Calculated properties

| crystal | case | theory | remark | base-10 logarithm of the reaction probability per incident gas molecule at 300 °C, if not blocked by the layer |
|---|---|---|---|---|
| reaction Ru(acac)2(CO)2* → Ru(acac)2(CO)* + CO* on Ru(0001) precovered with 1.9 acac per nm² | 1.59 nm² cell, acac: acetylacetonate | harmonic transition-state theory on r²SCAN+rVV10//rev-vdW-DF2 | the same calculation in rev-vdW-DF2 missed its lab check on clean surfaces' barriers; the saddle has no imaginary mode on a rigid slab; any barrier to entering the layer is left out; may be too fast, as any rise to the separated fragments isn't counted | 0.0 |
| H abstraction from N2H4* forming NH2NH* and H* on Rh(111) functionalized with 1.9 acac per nm² | 1.57 nm² cell, acac: acetylacetonate | harmonic transition-state theory on RPBE//rev-vdW-DF2 | the barrier may be too high, as the path starts above the reactants' lowest state; any barrier to entering the layer is left out | -6.5 |
| loss of one H atom from adsorbed CH3OH to the Mo(110) surface, leaving CH3O* and H*, at a bromine precoverage of 6.2 atoms per nm² | 1.12 nm² cell | harmonic transition-state theory on r²SCAN+rVV10//rev-vdW-DF2 | the same calculation in rev-vdW-DF2 missed its lab check on clean surfaces' barriers; any barrier to entering the layer is left out | 0.0 |
| the reaction Ir(EtCp)(cod)* → Ir(cod)* + (EtCp)* on Ir(111) precovered with 3.7 NH per nm² | 1.61 nm² cell, cod: 1,5-cyclooctadiene | harmonic transition-state theory on RPBE//rev-vdW-DF2 | the search may have missed a lower arrangement of the layer; any barrier to entering the layer is left out; the saddle is mainly another motion than the bond's breaking; may be too fast, as any rise to the separated fragments isn't counted | -25.4 |